- Cr3Tc2C4 (P63/mmc): DFT-r2SCAN bulk elastic modulus 354 GPa
- ZnGa2TiN4 (I-42m, no. 121), (112) slab: DFT-r2SCAN (remark: may be polar) surface energy per unit area 2.29 J/m^2
- MgZnSi2P4 (Pc, no. 7): an optimally tuned hybrid (PBE-based, with a spin-orbit correction) theoretical difference between the minimum direct gap and the fundamental gap with the optimally tuned hybrid functional 0.03 eV
- SrCu2SiTe4 (I-42m), temperature: 600, bands: hse06, carriers: electrons, doping: 19: perturbation theory (r2SCAN) clamped-ion permittivity ε∞ used for AMSET transport calculations 8.9
- AlSbO4 (Cmmm), temperature: 300: Boltzmann equation in r2SCAN isotropic average of the lattice thermal conductivity tensor at room temperature (Boltzmann transport, r2SCAN meta-GGA) 43.90 W/m-K, minimum over directions of the lattice thermal conductivity κl at room temperature from r2SCAN Boltzmann transport 27.69 W/m-K, lattice thermal conductivity anisotropy ratio κ_max/κ_min at room temperature (BTE, r2SCAN) 2.11, average phonon broadening relative to mode frequency at room temperature from the BTE with the r2SCAN functional 0.76 %, fractional contribution of intermode tunnelling to κph at room temperature from the phonon Boltzmann equation in r2SCAN 0.62 %
- Ca3IrN3 (Cmcm): DFT-r2SCAN rms group velocity of electrons at the Fermi energy 1.76 10⁵ m/s, plasma frequency ωp along a 1.78 eV, unscreened plasma frequency along b 0.69 eV, Drude plasma frequency for E ∥ c 1.77 eV
- CsSmW2O8 (C2/c, no. 15): r2SCAN+rVV10 modulus of elasticity in shear 52 GPa, Young's modulus E 133 GPa
- LaPd2B2C (I4/mmm, no. 139): DFT-r2SCAN theoretical band gap 0.00 eV; vs observed: band gap = 0 eV (LuNi2B2C type, a metal, no gap)
- CuAu-ordered CuAlS2, (001) slab: DFT-r2SCAN VBM depth below vacuum 4.89 eV
- SrIn2P2 (P6_3/mmc, no. 194), bands: hse06, direction: fastest, kelvin: 300, field: 100, length: 50, screening: 0.022: ensemble Monte Carlo (on r2SCAN's valleys corrected by HSE06, with an input set by hand) (remark: with an input chosen by hand) transient electron drift velocity averaged over the initial 50 nm at 100 kV/cm 2.11 10⁷ cm/s, Monte Carlo electron mobility along the field 2300 cm²/Vs
- ZnAl2SiAs4 (I-4): an optimally tuned hybrid (PBE-based) tuned amount of Fock exchange in the short range 28.6 %, WF spread Ω for the orbital used to tune the hybrid 3.08 Å²
- SbSiSe3 (P-31m, no. 162), (10-13) slab: r2SCAN+rVV10 surface energy per unit area 0.25 J/m^2
- W2ReC3 (P-62c, no. 190), (10-10) slab: DFT-r2SCAN surface energy per unit area 3.71 J/m^2
- GaAl4Sb4As (I-4, no. 82): DFT-r2SCAN atomic volume 27.9 Å³/atom
- NaLiCa4Sb2O2 (Pmm2, no. 25): G0W0 with spin-orbit coupling theoretical band gap 2.06 eV
- ZnIn2SiAs4 (I-4, no. 82): DFT-HSE06 theoretical band gap 1.03 eV
- Fr2SiO3 (C2/m, no. 12): DFT-PBEsol atomic volume 21.9 Å³/atom
- ZnSiS3 (C222_1, no. 20), (110) slab: r2SCAN+rVV10 surface energy per unit area 0.41 J/m^2
- Gd2YH3O3 (Imm2, no. 44): DFT-r2SCAN theoretical density 6.62 g/cm^3, ΔE vs. competing phases 1 meV/atom, cohesive energy (E_coh) 5.52 eV atom⁻¹
- CdAl3As3Se (R3m, no. 160), carriers: electrons: PBEsol, with HSE06's band energies percentage of n-type resistivity due to acoustic-phonon scattering, rounded to the nearest 5% 5 %, electron density-of-states effective mass (HSE06) 0.25 m0
- Sc2NbB5 (Cmcm, no. 63), (111) slab: DFT-r2SCAN surface energy per unit area 2.81 J/m^2
- Ru3OsGa4Al4 (C2, no. 5): r2SCAN with the gap of HSE06, with independent particles film extinction coefficient at 365 nm 2.13, refractive index n of the film at 365 nm 3.89
- SiSe (P6_3mc, no. 186): DFT-HSE06 atomic volume 33.0 Å³/atom
- As2Te (P-3m1, no. 164): G0W0 from r2SCAN excited-electron lifetime at 2 eV from one-shot GW 9.7 fs, single-shot GW inelastic MFP of excited electrons at 2 eV 12.0 nm, single-shot GW inelastic MFP of excited electrons at 5 eV 2.2 nm, τh at 2 eV (G₀W₀) 7.5 fs, hole IMFP at 2 eV (G0W0) 9.8 nm
- Li3AuAl4Te8 (P-4, no. 81): DFT-r2SCAN theoretical density 4.66 g/cm^3, cohesive energy (E_coh) 3.27 eV atom⁻¹
- Mg2SbN3 (Imm2, no. 44): DFT-r2SCAN atomic volume 13.5 Å³/atom
- Be4GeTe5 (P3m1, no. 156), temperature: 300: r2SCAN+rVV10 κL along the highest-κ direction at room temperature (r2SCAN, BTE) 16.10 W/m-K, average lattice thermal conductivity κL at room temperature without isotope scattering (Boltzmann transport equation, r2SCAN) 13.87 W/m-K, four-phonon scattering fraction for heat-carrying modes at room temperature from the Boltzmann transport equation with r2SCAN 12.8 %, Λ at κ_cum/κL = 0.5 (r2SCAN phonon BTE, 300 K) 49.1 nm, a-axis lattice thermal conductivity at room temperature (r2SCAN, phonon BTE) 16.10 W/m-K, κph(300 K) parallel to b from the Peierls–Boltzmann equation at the r²SCAN level 16.10 W/m-K
- LiCu2Si3P3S3 (P31): r2SCAN+rVV10 modulus of elasticity in shear 45 GPa, Young's modulus E 114 GPa
- LiPo4Te3 (Immm, no. 71): r2SCAN+rVV10 atomic volume 33.3 Å³/atom
- InGaTe2 (R3m, no. 160), temperature: 600, bands: hse06, carriers: electrons, doping: 19: perturbation theory (r2SCAN) clamped-ion permittivity ε∞ used for AMSET transport calculations 8.8
- skutterudite PrRu4P12: DFT-r2SCAN rms group velocity of electrons at the Fermi energy 2.19 10⁵ m/s
- AgNiCoO4 (Pna2_1, no. 33): HSEsol theoretical minimum direct band gap 2.35 eV, theoretical density 6.01 g/cm^3, ΔE vs. competing phases 90 meV/atom